Simulation summary

Crystal  Space group  Case  Theory  Remark  Result
BaY3Ru  Pmma, No. 51  -  HISS  -  electronic density of states near the Fermi level (within about 0.2 eV) 0.742 states/eV per atom
Ta5Sb4  I4/m  -  HISS  -  electronic density of states near the Fermi level (within about 0.2 eV) 0.330 states/eV per atom
Ti4Ta2C5  C2/m, No. 12  (110) face, 13.3 Å thin film  GGA-PBEsol  -  electronic density of states near the Fermi level (within about 0.2 eV) 0.445 states/eV per atom
IrIn2O6  P42/mnm, No. 136  (001) face, 14.7 Å thin film  r²SCAN  -  electronic density of states near the Fermi level (within about 0.2 eV) 0.200 states/eV per atom; spin polarization around the Fermi energy 79.45 %; maximum site-projected spin moment 1.221 Bohr magnetons
La2RhPtP2  P-6m2, No. 187  -  LDA  -  electronic density of states near the Fermi level (within about 0.2 eV) 0.363 states/eV per atom
Pt5Cu4  I4/mmm, No. 139  (100) face, 16.1 Å thin film  MS-B86bl  -  electronic density of states near the Fermi level (within about 0.2 eV) 0.953 states/eV per atom
calcium copper oxychloride (Ca2CuO2Cl2)  I4/mmm, No. 139  (100) face, 9.6 Å thin film  r2SCAN+D3(BJ)  -  electronic density of states near the Fermi level (within about 0.2 eV) 0.147 states/eV per atom
Zr2NiGe2  C2/m, No. 12  (001) face, 8.5 Å thin film  HSE  -  electronic density of states near the Fermi level (within about 0.2 eV) 0.687 states/eV per atom
Hf4InC2Sb  -  (11-20)-oriented film, thickness: approx. 8 Å, indexing: ordered cell, substitution: Bi for outermost Sb  GGA-PBEsol  -  electronic density of states near the Fermi level (within about 0.2 eV) 0.539 states/eV per atom
Hf2Au3Cu  P4mm  (110) surface, 7.4 Å film  optB88-vdW  -  electronic density of states near the Fermi level (within about 0.2 eV) 0.519 states/eV per atom
Cr2Fe  Fmmm  -  r²SCAN  doubtful: the cells may be in different spin or electronic states, so their differences needn't come from the stated change  electronic density of states near the Fermi level (within about 0.2 eV) 0.662 states/eV per atom; spin polarization around the Fermi energy 21.49 %; maximum site-projected spin moment 2.519 Bohr magnetons
V2Te3  C2/m, No. 12  nanosheet, thickness of 2 layers  r2SCAN+D3(BJ)  -  electronic density of states near the Fermi level (within about 0.2 eV) 0.550 states/eV per atom
C40 titanium disilicide  P6222, No. 180  (0001) face, 6.5 Å thin film  WC  -  electronic density of states near the Fermi level (within about 0.2 eV) 0.839 states/eV per atom
LuCuAl  P-62m  (10-10) surface, 12.1 Å film  HSE  doubtful  electronic density of states near the Fermi level (within about 0.2 eV) 0.457 states/eV per atom
InGaAs2  R-3m, No. 166  -  HSE  -  electronic density of states near the Fermi level (within about 0.2 eV) 0.484 states/eV per atom; average Fermi velocity 8.128 10⁵ m/s
LaPd5Al2  I4/mmm  (100) surface, 4.2 Å film  GGA-PBEsol  doubtful  electronic density of states near the Fermi level (within about 0.2 eV) 0.547 states/eV per atom
Mg4AgIn5  -  (110) film, about 9 Å thick, with Sn for the outermost In  HISS  -  electronic density of states near the Fermi level (within about 0.2 eV) 0.282 states/eV per atom
NbNiSi2  P4/nmm, No. 129  -  GGA-PBEsol  -  electronic density of states near the Fermi level (within about 0.2 eV) 0.705 states/eV per atom; spin polarization around the Fermi energy 1.81 %; Voigt–Reuss–Hill shear modulus 115.5 GPa; Hill Young's modulus EH 286.8 GPa; elastic stiffness c11 309.4 GPa; elastic stiffness c12 134.8 GPa
NdRh2P2  P4/nmm, No. 129  -  mBEEF  doubtful: the cell isn't fully relaxed  electronic density of states near the Fermi level (within about 0.2 eV) 0.502 states/eV per atom; spin polarization around the Fermi energy 12.47 %; maximum site-projected spin moment 2.897 Bohr magnetons
Au2Ga5  C2/c  (001) surface, 7.4 Å film  GGA-PBEsol  -  electronic density of states near the Fermi level (within about 0.2 eV) 0.374 states/eV per atom
Sc3Ir2Ga4  C2/m, No. 12  (100) face, 8.5 Å thin film  r²SCAN  -  electronic density of states near the Fermi level (within about 0.2 eV) 0.664 states/eV per atom
Ta2NbMo5  I4/mmm, No. 139  (100) face, 6.7 Å thin film  HSE  -  electronic density of states near the Fermi level (within about 0.2 eV) 0.909 states/eV per atom
Co3Pd  I4/mmm, No. 139  -  LDA+SOC  -  electronic density of states near the Fermi level (within about 0.2 eV) 1.162 states/eV per atom; maximum site-projected spin moment 1.699 Bohr magnetons; maximum magnitude of the site-projected orbital moment 0.086 Bohr magnetons
Y2ScIn2  P4/mbm, No. 127  (100) face, 11.7 Å thin film  HSE  -  electronic density of states near the Fermi level (within about 0.2 eV) 0.635 states/eV per atom
Ca3AuIn3Ge2  P-62m  -  HSE  -  electronic density of states near the Fermi level (within about 0.2 eV) 0.166 states/eV per atom
YGeS  P4/nmm  -  r2SCAN+D3(BJ)  -  electronic density of states near the Fermi level (within about 0.2 eV) 0.316 states/eV per atom
Zr2Sn  Pnma, No. 62  (100) face, 11.8 Å thin film  r2SCAN+SOC  -  electronic density of states near the Fermi level (within about 0.2 eV) 1.023 states/eV per atom
Ga4AlN2P3  R3m  -  r²SCAN  -  electronic density of states near the Fermi level (within about 0.2 eV) 0.040 states/eV per atom
BaMg2Au  R3m  -  WC  -  electronic density of states near the Fermi level (within about 0.2 eV) 0.640 states/eV per atom; average Fermi velocity 4.923 10⁵ m/s
Ti3Te  Pm-3m, No. 221  (111) face, 9.4 Å thin film  mBEEF  -  electronic density of states near the Fermi level (within about 0.2 eV) 1.115 states/eV per atom
Y4SiGeS2  I-4m2, No. 119  (100) face, 11.3 Å thin film  r²SCAN  -  electronic density of states near the Fermi level (within about 0.2 eV) 0.168 states/eV per atom
V3Ru3Ga2  R3m  -  vdW-DF3-opt2  -  electronic density of states near the Fermi level (within about 0.2 eV) 0.663 states/eV per atom